First-principles data

Task: estimate the harmonic transition-state theory on optB88-vdW//rev-vdW-DF2 result for the BH₃* → BH₂* + H* step on ruthenium(0001) carrying 3.1 preadsorbed N,N'-dimethylacetamidinate (Me-amd) ligands per nm² (1.59 nm² cell, Me-amd: N,N'-dimethylacetamidinate) (remark: the same calculation in rev-vdW-DF2 missed its lab check on clean surfaces' barriers; any barrier to entering the layer is left out).
Answer: log10 of the reaction probability per collision from the gas (300 °C, if the layer doesn't block it) 0.0

Task: estimate the harmonic transition-state theory on r²SCAN+rVV10//rev-vdW-DF2 result for the reaction Ir(C2H4)2(Cp)* → Ir(C2H4)(Cp)* + C2H4* on Ir(211) precovered with 4.4 CO per nm² (1.82 nm² cell) (remark: the same calculation in rev-vdW-DF2 missed its lab check on clean surfaces' barriers; the barrier may be far too high, as the path may not begin at the reactant's lowest pose; any barrier to entering the layer is left out).
Answer: log10 of the reaction probability per collision from the gas (300 °C, if the layer doesn't block it) 0.0